Computed values

SrPbZnO2ICl (Cm) by optB88-vdW => calculated smallest valence-to-conduction band gap at the same k-point 2.929 eV
InGaS₂Se (Cmc2₁), under uniaxial strain of -2.25% in the [010] direction, other dimensions fixed by GW (G0W0@r²SCAN) => calculated band gap 2.5 eV
TiPt₃ intermetallic (I4/mmm) by HSE => lowest zone-centre optic mode frequency (negative when imaginary) 103.2 cm^-1
Ca₂HfZrSb₄ (calcium hafnium zirconium antimonide) (P2/m) by LAK (remark: doubtful: it includes the strain energy of another functional's geometry) => ΔEf -0.8 eV/atom